Simulation summary

| formula | symmetry | experiment | method | remark | bulk modulus B [GPa] |
|---|---|---|---|---|---|
| PbSi4C5 | R3m | - | PET-OMat-S (machine-learned potential) | - | 170 |
| In3GaAs2P2 | Amm2 | - | MACE-MPA-0+D3(BJ) (machine-learned potential) | - | 66 |
| Ca6SnGeO2 | Fm-3m, no. 225 | - | DFT (PBE) | - | 55 |
| Ti3CN2 | P-3m1, no. 164 | - | PET-MAD-S 1.6 (machine-learned potential) | - | 252 |
| Th | Fm-3m | bulk modulus = 57.8 GPa (single crystal, 200 K, from single-crystal elastic constants) | DFT (PBEsol) | - | 61 |
| MgZnAl8Hf2N12 | Cm, no. 8 | - | PET-OMAD-S (machine-learned potential) | - | 176 |
| SnGe4Si4C3 | Cm | - | MACE-MPA-0 (machine-learned potential) | doubtful: it relaxed to a cell whose proportions differ from the given one's by over 8% | 88 |
| ZrSnS4 | Imma, no. 74 | - | DFT (PBE) | - | 36 |
| ordered Ta0.5Nb0.5N | P-6m2, no. 187 | - | SevenNet-0 (machine-learned potential) | - | 327 |
| NaLiTa2O6 | R3, no. 146 | - | MACE-MPA-0 (machine-learned potential) | - | 103 |
| YScP2O8 | I-4m2 | - | SevenNet-0 (machine-learned potential) | - | 138 |
| Sn2GeSTe2 | P3m1, no. 156 | - | MACE-MPA-0 (machine-learned potential) | - | 25 |
| Sr4Hf4Pb4BiAs | P1, no. 1 | - | PET-OMAD-S (machine-learned potential) | - | 48 |
| HfZrTi2Si3Ge | Pm, no. 6 | - | PET-OMAD-S (machine-learned potential) | - | 139 |
| In4AsSb2P | Pm, no. 6 | - | DFT (PBE) | - | 43 |
| ordered Si0.5Ge0.125Sn0.375 | P2, no. 3 | - | PET-OMAD-S (machine-learned potential) | - | 62 |
| Cu | - | bulk modulus = 140 GPa (cold-drawn) | DFT (PBEsol) | - | 169 |
| B2PN | P-4m2, no. 115 | - | DFT-LDA | - | 242 |
| MgCd2ZnS4 | P3m1 | - | MACE-MPA-0 (machine-learned potential) | - | 55 |
| Ti6TaNbSi8 | Cmmm, no. 65 | - | PET-OMAD-S (machine-learned potential) | - | 141 |
| InAl2GaO6 | R3, no. 146 | - | SevenNet-l3i5 (machine-learned potential) | - | 193 |
| In2AlBP4 | Cm | - | DFT (PBEsol) | - | 82 |
| ordered Si0.5Ge0.5O2 | C222_1, no. 20 | - | DFT (PBEsol) | - | 17 |
| SrCa3Sc2Ru2O12 | R3, no. 146 | - | SevenNet-l3i5 (machine-learned potential) | - | 142 |
| Ag2Al2Se3S | C2 | - | MACE-MPA-0 (machine-learned potential) | - | 52 |
| ordered GaAs0.75P0.25 | P-43m, no. 215 | - | GFN1-xTB (tight binding) | - | 61 |
| Ru2PAs | Pmn21 | - | PET-MAD-S 1.6 (machine-learned potential) | - | 178 |
| ordered W0.75Mo0.25Si2 | Immm, no. 71 | - | PET-MAD-S 1.6 (machine-learned potential) | - | 200 |
| Mg4AgAu3 | Im-3m, no. 229 | - | PBE+D4 | - | 84 |
| Ag | Fm-3m | bulk modulus = 103.6 GPa (single crystal, from (C11+2C12)/3, ultrasonic) | RPBE | - | 74 |
| In2GaAl3P2N4 | P1 | - | SevenNet-0 (machine-learned potential) | - | 99 |
| CoCu | P-3m1, no. 164 | - | MACE-MPA-0 (machine-learned potential) | - | 159 |